Simulation summary

At the ωB97X-D3(BJ) level, gaseous SnOI (name: iodooxotin) shows a zero-point energy of 0.055 eV.
According to ωB97X-D3(BJ), gaseous Ru(dmpd)⁻ (triplet, anion of: (2,4-dimethylpentadienyl)ruthenium) has a zero-point energy of 4.292 eV.
According to ωB97X-D3(BJ), gaseous TaS2⁻ (singlet, anion of: tantalum disulfide) has a zero-point energy of 0.070 eV.
According to ωB97X-D3(BJ), gaseous Al(NH2) (name: amidoaluminium) has a zero-point energy of 0.646 eV.